| Formula | System | Method | Remark | Average Cl–Ti ICOHP of added Cl bonded to 1 Ti [eV] | ICOBI bond index of the Cl–Ti bonds, averaged over added Cl with Ti coordination number 1 |
|---|---|---|---|---|---|
| rutile TiO₂ with 2.6 substitutions per nm² (2 Cl for one O) on its originally clean (110) facet | 1.15 nm² slab cell | r²SCAN+rVV10 | a rebuilt layer, which a real surface needn't reach; from a provisional projection; sensitive to the slab's thickness | -4.98 | 1.08 |